DFT results

When the Al–Al complex (Al_Hf–Al_Hf) in monoclinic hafnium dioxide in #14 (total magnetic moment 1 μB for q = -1 and 0 μB for q = -2, metastable configuration at q = -2) is calculated with DFT-HSE06 (remark: one charge is never the lowest (negative U); one vibration describes it poorly; from an extrapolated curve; such barriers missed their lab check, and real ones can be far lower), the Marcus barrier height for electron trapping at the defect with charge -1 is 1.33 eV.